Simulation summary

ErO6RuSr2 (P21/c) | PBE (remark: 4f moments left out) | net magnetic moment μ 0.00 μB/atom
Au3Ca2MgP3 (P63/mmc) | r2SCAN | net magnetic moment μ 0.00 μB/atom
Y2RhPd (Fm-3m) | r2SCAN | net magnetic moment μ 0.00 μB/atom
CsFe2P2 (I4/mmm) | PBE | net magnetic moment μ 0.00 μB/atom
AlCrO2(OH)2 (Pc) | PBE | net magnetic moment μ 0.00 μB/atom
CaMnO6Tc2 (Pmc21) | r2SCAN+U | net magnetic moment μ 0.00 μB/atom
Ba2I2O2Zn (C2/m) | r2SCAN | net magnetic moment μ 0.00 μB/atom
Ag2FeKO8V2 (P-3) | r2SCAN | net magnetic moment μ 0.00 μB/atom
Au4Dy3Si4 (Immm) | r2SCAN (remark: 4f moments left out) | net magnetic moment μ 0.00 μB/atom
BiLaPdSb (P4/nmm) | r2SCAN | net magnetic moment μ 0.00 μB/atom
GaIrNb (F-43m) | r2SCAN | net magnetic moment μ 0.00 μB/atom
MnO6Sr2W (P21/c) | PBEsol | net magnetic moment μ 0.00 μB/atom
BBeTi (P-6m2) | r2SCAN | net magnetic moment μ 0.00 μB/atom
V2O5 (I213) | r2SCAN+U | net magnetic moment μ 0.00 μB/atom
Cr2IrN (P63/mmc) | r2SCAN | net magnetic moment μ 0.00 μB/atom
KTP-type GeKO5P | HSEsol | net magnetic moment μ 0.00 μB/atom
B20 GaPt | PBE | net magnetic moment μ 0.00 μB/atom
AlF4K (P4/mmm) | r2SCAN | net magnetic moment μ 0.00 μB/atom
B3NaO5 (P21) | r2SCAN | net magnetic moment μ 0.00 μB/atom
CoCs4O2Te (Immm) | r2SCAN+rVV10 | net magnetic moment μ 0.00 μB/atom
O3PTl (Pnma) | r2SCAN+rVV10 | net magnetic moment μ 0.00 μB/atom
GaH4Li (C2/c) | r2SCAN | net magnetic moment μ 0.00 μB/atom
Mn2CrBrCl5 (Pmn21) | r2SCAN+U | net magnetic moment μ 0.00 μB/atom
F6GaLiMg (P-31c) | r2SCAN | net magnetic moment μ 0.00 μB/atom